- monoclinic Ni2Co3Fe2(100) surface in C2/m, 11.5 Å film: DFT (PBEsol) surface energy 2.93 J/m^2